DFT results

Formula	Space group	System	Functional	Remark	Result
B2 Fe1 Ni1	Pmn2₁, no. 31	(010) face, 5.2 Å film	PBE	doubtful	density of states within about 0.2 eV of the Fermi level 0.937 states/eV per atom
C4 Nb1 Ta2 Ti1	P2/m, no. 10	-	PET-OMAD-S (machine-learned potential)	-	bulk modulus 278 GPa